DFT results

[M06-2X] Ag3BiO4 in I-42m, no. 121, on the lattice of Ag3NbO4: calculated band-gap energy = 2.65 eV
[PBEsol0] Ag2Al2STe3 in P1, no. 1, P1 order with 50% unlike pairs: calculated band-gap energy = 2.72 eV